antiparallel bilayer of H-WTe2 on PtS2 sliding from AbC AcA to AbC BaB stacking, stacking written from the bottom layer up, anion sites capitalized, lattice mismatch fully accommodated by strain / r²SCAN+rVV10 (remark: not checked against measurements) / sliding barrier (out of AbC AcA stacking) 31.39 meV per unit cell / sliding barrier per area (out of AbC AcA stacking) 2.903 meV/Å² / interlayer sliding energy barrier Eb from AbC BaB stacking order 12.80 meV per unit cell / peak interlayer shear stress (out of AbC AcA stacking) 664 MPa